Compound, Symmetry, Case, Theory, Remark, Result
cubic MgCa3Se4, #215, -, DFT-PBEsol, -, orientation-averaged phonon thermal conductivity at 300 K 2.971 W/m·K; average lattice thermal conductivity of the isotopically pure crystal at 300 K 3.011 W/m·K
orthorhombic Al4P2AsSb, #38, -0.75% biaxial strain in the (001) plane, rSCAN, -, strain energy 1.017 meV/atom; mean in-plane normal stress in the tension-positive convention -0.922 GPa
orthorhombic Ti3RuCN, #38, -, DFT-HSE06, -, cell volume per atom 12 Å^3/atom
monoclinic NbVGe4, #12, -, PET-OMAD-S (machine-learned potential), -, lowest zone-center optical phonon frequency (negative if imaginary) 121.7 1/cm
tetragonal Ca4AsSbO, #107, -, DFT-r2SCAN, without LO-TO splitting, highest Γ-point phonon frequency 378 1/cm
tetragonal AlCuRu2, #99, -, DFT-PBEsol, without LO-TO splitting, highest Γ-point phonon frequency 329 1/cm
tetragonal NiTi2, #139, "+2.4% biaxial strain in the (001) plane, other dimensions held", PET-OMAD-S (machine-learned potential), without LO-TO splitting, highest Γ-point phonon frequency 298 1/cm
tetragonal BAl2P2As, #119, -, PET-OMAD-S (machine-learned potential), without LO-TO splitting, highest Γ-point phonon frequency 629 1/cm
BaSr3H4N4, Imm2, -, DFT-PBEsol, without LO-TO splitting, highest Γ-point phonon frequency 3188 1/cm
tetragonal HgBeGeTe4, #82, -, DFT-PBEsol, without LO-TO splitting, highest Γ-point phonon frequency 453 1/cm
rhombohedral Cd5SSe2Te2, #160, -, Stillinger-Weber (force field), -, K0 49 GPa
CdMg2S2Se, Imm2, -, DFT-r2SCAN, -, cell volume per atom 25 Å^3/atom
orthorhombic molybdenum monocarbide (MoC), #63, -, HSE12, -, cell volume per atom 11 Å^3/atom
tetragonal ScYO2S, #99, -, DFT-PBEsol, -, K0 106 GPa
Mg4SSe2Te, Pmm2, -, HISS, -, lowest zone-center optical phonon frequency (negative if imaginary) 54.19 1/cm
LiAgO2, C2/c, -, DFT-HSE06, -, mean Li-site bond distance (CN = 6) 2.288 Å